Al5 As3 Bi3 In1 (P3m1) by HSE06 → formation energy per atom -0.23 eV/atom
ordered Mg0.875Cd0.125O (Cmmm) by WC (remark: doubtful: it includes the strain energy of another functional's geometry) → formation energy per atom -2.71 eV/atom